DFT results

According to MS1, Mg2SnBeSe4 (space group C2/m) has a reciprocal of the direction-averaged inverse hole effective mass of 0.433 m_0.

At the HSE06 level, CaInVF6 (space group P312) (+2% uniaxial strain along [0001], other dimensions held) shows a largest local spin magnetic moment μ_spin of 1.867 Bohr magnetons, an E_strain of 0.129 meV per atom and a longitudinal stress in uniaxial tension (+) or compression (−) of 0.531 GPa.